First-principles data

At the rev-vdW-DF2 level, TeO3 (tellurium trioxide) in R-3c shows a ρ_calc of 6.21 g cm⁻³ and an energy above the lowest-energy combination of other phases of -16 meV atom⁻¹. Experiment gives it a density of 5.08 g/cm³ (288 to 298 K).